hexagonal TiB2, under biaxial strain of -3% in the (11-20) plane by PBEsol (remark: without LO-TO splitting) -> top zone-centre optical mode 980 cm⁻¹
HfZrVN3 [P-3m1] by MACE-MPA-0 (machine-learned potential) -> mean atomic volume 10.9 Å³ per atom
O9 Pb3 Ti2 Zr1 [Pmm2], under biaxial strain of +2% in the (001) plane by PET-MAD-S 1.6 (machine-learned potential) -> mean atomic volume 13.7 Å³ per atom
B1 Co3 Mn1 Sm1 [P6/mmm] by PBE -> formation energy per atom -0.26 eV atom⁻¹
Fe1 Na2 O4 [Cmcm], under biaxial strain of -2.4% in the (001) plane by PBE -> net magnetic moment μ 0.29 μB/atom
Cd6 S4 Se1 Te1 [P3m1] by PBEsol (remark: doubtful) -> G_H 12.81 GPa, E_VRH 35.65 GPa, elastic constant C11 71.04 GPa, elastic constant C12 53.14 GPa, elastic constant C13 39.22 GPa, elastic constant C33 87.81 GPa
Ag1 Mg2 Sn2 [I41/amd], under biaxial strain of +2.25% in the (100) plane by PBE -> average DOS within approximately ±0.2 eV of the Fermi level 0.422 states/eV per atom
Au1 O2 [Cmcm], under biaxial strain of -1.5% in the (001) plane by PBE+D3(BJ) -> average DOS within approximately ±0.2 eV of the Fermi level 0.802 states/eV per atom, strain-induced change in total energy 4.388 meV per atom, mean biaxial stress (tension positive) -3.094 GPa
2H-CuGaO2 [P63/mmc], +2% biaxial strain in the (0001) plane by RPBE (remark: doubtful) -> directional harmonic mean hole mass ⟨1/m_h*⟩⁻¹ 3.362 m0
ice VIII (H2O), +1% biaxial strain parallel to (001), zero out-of-plane strain by HSE06@PBE -> calculated smallest direct gap 7.478 eV [expt.: unstrained H2O (ice, P63/mmc): optical gap = 7.4 eV (ultraviolet absorption edge)]
Ge1 O4 Si1 [Cmmm], -1.2% axial strain in the [001] direction by PBEsol -> mean atomic volume 8.6 Å³ per atom
Na2MnZnAs2 [P-4m2], on the lattice of Na2MnZnSb2 by PBE -> net magnetic moment μ 0.00 μB/atom
Zn3In2GeO8 [Cm] by PBEsol -> mean atomic volume 11.8 Å³ per atom
Mg1 Te2 Zn1 [P-4m2] by PBE -> a-axis length 4.475 angstrom, unit-cell edge length c 6.390 angstrom, density 4.475 g/cm3, mean nearest-neighbour (NN) spacing 2.724 angstrom
As4 Ba1 In4 Sr1 [P-3m1] by PET-OMat-S (machine-learned potential) -> min. optical phonon freq. at Γ (imag. as negative) 33.23 cm⁻¹
S2 Se4 Ta3, 2D form by PBE -> work function Φ 4.82 eV
Co1 P1 W1 [Pnma], [010]–[001] shear strain: +1.2% by r2SCAN -> mean nearest-neighbour (NN) spacing 2.231 angstrom, shortest center-to-vertex distance in the Co coordination polyhedron 2.167 angstrom, longest Co–neighbour distance in the first coordination sphere 2.332 angstrom
Al1 N8 Sc7 [Fmm2] by r2SCAN -> formation energy per atom -1.96 eV atom⁻¹
C1 Hf1 N4 Zr4 [R3m] by rSCAN (remark: doubtful: it includes the strain energy of another functional's geometry) -> formation energy per atom -1.84 eV atom⁻¹
NiAl7 [Cmmm], -3% uniaxial strain along [100] by EAM (force field) -> mean atomic volume 15.2 Å³ per atom
TiSi7C8 [P3m1] by LDA -> mean atomic volume 10.5 Å³ per atom
In6TeSe2S3 [Cm] by LDA (remark: doubtful: it includes the strain energy of another functional's geometry) -> formation energy per atom -0.54 eV atom⁻¹
Co3 Fe2 Pt3 [P4mm], +0.5% axial strain in the [100] direction by PET-OMat-S (machine-learned potential) -> strain-induced change in total energy 0.155 meV per atom, longitudinal stress in uniaxial tension (+) or compression (−) 0.750 GPa
Na1 Nb1 S3 [R3c] by PBE (remark: doubtful) -> electron effective mass m* 0.53 m0